Task: estimate the LAK + Landauer transport result for Ag at the [1-10]-tilt Σ3 (112) coherent twin boundary in body-centered cubic Mo (on Mo sites, solute coverage 2.74 atoms/nm²) (remark: the same calculation in r2SCAN missed its lab check on pure metals' clean boundaries; may not be converged).
Answer: segregation-induced change in GB specific resistance 0.173 fΩ m², RA 0.849 fΩ m², R̄ 49.5 % and Landauer conductance per unit area 0.5825 ×10¹⁵ S/m²

Task: estimate the LAK + Landauer transport result for O interstitial at the asymmetric 70° (10 -6 -4 1)/(8 -6 -2 -9) grain boundary in hcp Ru (ML-potential energy ranking 2 of 137 (1 = lowest energy), solute loading 0.99 atoms per nm²) (remark: the same calculation in r2SCAN missed its lab check on pure metals' clean boundaries).
Answer: segregation-induced change in GB specific resistance 0.066 fΩ m², RA 0.831 fΩ m², 1 − T̄ for electrons incident from the (10 -6 -4 1) grain (T̄ = mean transmission probability) 54.0 %, 1 − T̄ for electrons incident from the (8 -6 -2 -9) grain (T̄ = mean transmission probability) 59.5 % and Landauer conductance per unit area 0.6829 ×10¹⁵ S/m²